First-principles data

| Compound | Case | Functional | Remark | Adiabatic ionization energy [eV] |
|---|---|---|---|---|
| gaseous ZrF3(NMe3) | name: trifluoro(trimethylamine)zirconium | ωB97M-V//ωB97X-D3(BJ) | not checked against measurements | 5.51 |